Formula, Space group, Case, Method, Remark, Result, expt.
SrLaAgTe₂Se, Cmcm, -, r²SCAN+rVV10, -, "square root of the a-axis mean-square displacement of Ag at 298 K 0.135 angstrom; root-mean-square displacement of silver atoms along b at 298 K 0.128 angstrom; u_rms,∥c(Ag, 298 K) 0.121 angstrom; square root of the a-axis mean-square displacement of Sr at 298 K 0.106 angstrom; root-mean-square displacement of strontium atoms along b at 298 K 0.117 angstrom; u_rms,∥c(Sr, 298 K) 0.147 angstrom", -
FeRuP₄, P2/m, 300 K, DFT-r2SCAN, -, 3rd-order/2nd-order force ratio in percent for thermal displacements with classical statistics 11; four-phonon scattering as a percentage of all scattering of heat-carrying phonons 3; percentage of lattice thermal conductivity from wave-like tunnelling 0.00, -
Ba₅In₄Te₄S₇, Imm2, -, DFT-r2SCAN, signs depend on the cell's orientation, frequency-doubling coefficient d33 -10.4 pm/V; frequency-doubling coefficient d32 7.88 pm/V; frequency-doubling coefficient d31 0.61 pm/V, -
Nb₃Ni₃C, Fd3̄m, -, DFT-r2SCAN, -, root-mean-square displacement of Nb along one axis at 298 K 0.075 angstrom; root-mean-square displacement of Ni along one axis at 298 K 0.074 angstrom; root-mean-square displacement of C along one axis at 298 K 0.066 angstrom, -
Gd₇YO₁₂, I2₁2₁2₁, -, DFT-r2SCAN, -, Gd phonon band center 143 cm^-1; Y phonon band center 198 cm^-1; O phonon band center 385 cm^-1, -
wurtzite ZnSe, P63mc, -, DFT-r2SCAN, -, pressure coefficient dω/dp of the highest optical phonon 5.8 cm-1/GPa; mode gamma of the highest-energy phonon 1.75; smallest Gruneisen parameter of phonon modes at 50 cm-1 and above -1.4; bulk modulus of elasticity 65 GPa, "ZnSe (zincblende, F-43m): bulk modulus = 62 GPa (ultrasonic)"
AgTa(PO₄)₂, C2/m, P 2p3/2 core electrons, DFT-HSE06, -, core-level-to-VBM binding energy difference 131.37 eV, -
Sr4Zr4O11, Pm, -, DFT-r2SCAN, -, second-order elastic constant C44 79.5 GPa; second-order elastic constant C55 92.3 GPa; second-order elastic constant C66 75.2 GPa; second-order elastic constant C15 -0.7 GPa; second-order elastic constant C25 -3.5 GPa; second-order elastic constant C35 3.7 GPa, -
AgTeSe3, C2/m, holes, HSE06 with spin–orbit coupling, -, (PF/τ)_max (300 K) 9.7 ×10¹⁰ W/(m K² s); (PF/τ)_max (600 K) 19 ×10¹⁰ W/(m K² s); (PF/τ)_max (900 K) 21 ×10¹⁰ W/(m K² s), -
Sr₆FeIr₂O₁₂, C2/m, -, r²SCAN+U, "may be too low, without LO-TO splitting", upper limit of the phonon spectrum 785 cm^-1, -
HoCoC₂, Amm2, -, DFT-r2SCAN, -, F_vib including zero-point energy at 50 K 75 meV per atom; F_vib including zero-point energy at 100 K 73 meV per atom; F_vib including zero-point energy at 200 K 63 meV per atom; F_vib including zero-point energy at 298 K 46 meV per atom; F_vib including zero-point energy at 600 K -42 meV per atom; F_vib including zero-point energy at 1000 K -212 meV per atom, -
calcium hafnium sulfide (CaHfS₃), Pnma, positive charge carriers (holes), r²SCAN with spin–orbit coupling, -, thermopower at 900 K for a doping level of 1e+18 cm⁻³ 654 μV K⁻¹; thermopower at 900 K for a doping level of 1e+19 cm⁻³ 457 μV K⁻¹; thermopower at 900 K for a doping level of 1e+20 cm⁻³ 273 μV K⁻¹; thermopower at 900 K for a doping level of 1e+21 cm⁻³ 134 μV K⁻¹, -